Calculated properties

Within r2SCAN ΔSCF on r2SCAN+rVV10 geometries, a surface Al atom (bonded to 3 N, and to Cl of the adsorbate; level with the adsorbate-free surface's top heavy atom) beside reacted MoO2Cl2 (split into ClMoO2 (on Al and N) and Cl (on Al)) on clean (101̄0)-oriented AlN surface (areal coverage of 1.08 per square nanometer) (remark: its lab check passed, but had no case like this; its calibration, in a metal, may not carry over; other products may be lower) is found to have an EB(Al 2p3/2) (adsorbate-free surface E_vac = 0, calibrated to one experimental line) of 78.27 eV.

Within HSE06 ΔSCF on r2SCAN+rVV10 geometries, a surface Al atom (bonded to 4 O, and to C of the adsorbate; 0.9 Å below the adsorbate-free surface's top heavy atom) beside reacted AlMe3 (split into C2H6Al (on Al and O) and CH3 (on Al)) on bare a-Al₂O₃ (areal coverage of 0.90 per square nanometer) (remark: its lab check passed, but had no case like this; one small patch, and a learned potential made the glass; its calibration, in a metal, may not carry over; other products may be lower) is found to have an EB(Al 2p3/2) (adsorbate-free surface E_vac = 0, calibrated to one experimental line) of 79.56 eV.